Computed values

1. MoPt2 (Immm): r²SCAN+rVV10 ħω_p,a 8.01 eV, plasma frequency ω_p along b 5.17 eV, ω_p,c 4.41 eV, highest Drude plasma frequency along any direction 8.01 eV
2. ZrCoGe2 (P4/nmm): r²SCAN+rVV10 ħω_p,a 4.33 eV, plasma frequency ω_p along b 4.33 eV, ω_p,c 3.14 eV, highest Drude plasma frequency along any direction 4.33 eV